DFT results

According to PBEsol, the (001) surface of CoNi7Si8 (P-1) (no spin) has a vacuum work function of 4.82 eV. According to r2SCANh, Cr11Si24Te (C2) (no spin) has a V/N of 12.1 Å3/atom.